Computed values

GeZrCSn in R3m was studied in r2SCAN (remark: doubtful: it includes the strain energy of another functional's geometry), where its formation energy equals 0.14 eV/atom. ZrHfPb2O6 in R3m (uniaxial [11-20] strain of +1%) was studied in HSE06@PBE, where its theoretical band gap equals 4.02 eV. Within PBEsol+D3, CuSbCl4 in P2/m is found to have an electron effective mass of 0.67 m_e. Within LDA, MoTaS4 in P-6m2 (+2.4% (0001) biaxial strain) is found to have a density of states within about 0.2 eV of the Fermi level of 0.412 states/eV per atom.